First-principles data

- Cu2GeSe3 (space group Cc, no. 9), (010) surface, thickness t = 5.9 Å: MACE-MPA-0 (machine-learned potential) specific surface energy 0.31 J/m²
- Si2CGe (space group Pmn21), (100) surface, 10.1 Å film: PBEsol specific surface energy 1.07 J/m²